Within DFT (r2SCAN), PdPtF6 (R-3) is found to have an isochoric specific heat at 298 K of 0.395 J/(g K).
Within r2SCAN+U, AlVMoO6 (P42nm) (at 600 K) is found to have a median free path (heat carriers) of 11 nm, a median speed (heat carriers) of 4.3 km/s and a median lifetime (heat carriers) of 1.8 ps.
Within hybrid DFT (HSE06), AuPtAgF<sub>6</sub> (P-31c) is found to have an electronic permittivity of 3.42, a refractive index of 1.85, a birefringence of 0.123, a reflectance below the gap of 0.089 and an electronic polarisability of 14.1 Å³ per formula unit.
MnTe<sub>2</sub> (Pnnm) was studied in DFT (r2SCAN), where its computed band gap with spin-orbit coupling equals 0.00 eV.
Ca<sub>2</sub>BN<sub>2</sub>H (Pnma) was studied in DFT (r2SCAN), where its highest phonon frequency equals 1818 cm-1, its mean phonon frequency equals 512 cm-1, its Debye temperature of the mean phonon frequency equals 982 K, its widest phonon gap equals 644 cm-1, its zero point energy equals 95.2 meV/atom and its isochoric specific heat at 298 K equals 0.820 J/(g K).
Holes in Ba3Si2P4 (C2/c) was studied in HSE06 + spin-orbit coupling, where its Seebeck coefficient at 300 K (doping 1e+18 per cm³) equals 566 μV/K, its Seebeck coefficient at 300 K (doping 1e+19 per cm³) equals 370 μV/K, its Seebeck coefficient at 300 K (doping 1e+20 per cm³) equals 185 μV/K and its Seebeck coefficient at 300 K (doping 1e+21 per cm³) equals 51 μV/K.
Bi<sub>2</sub>O<sub>2</sub>Se (C2/c) was studied in r2SCAN + spin-orbit coupling (remark: The undoped crystal's own electrons and holes change the coefficient by 10 μV/K or more up to 10¹⁸ per cm³ at 900 K, and the second set's often at heavier doping and lower temperature too. Those values hang on the gap, and on giving electrons and holes the same relaxation time. r2SCAN usually makes a gap too narrow. HSE06 gives these bands a gap of 1.41 eV), where its undoped conductivity over relaxation time (600 K) equals 0.00028 ×10¹⁸ per Ω m s and its undoped conductivity over relaxation time (900 K) equals 0.018 ×10¹⁸ per Ω m s.
GdLa<sub>15</sub>O<sub>24</sub> (C2) was studied in hybrid DFT (HSE06), where its electronic permittivity equals 3.73, its refractive index equals 1.93, its birefringence equals 0.001, its reflectance below the gap equals 0.101 and its electronic polarisability equals 83.0 Å³ per formula unit.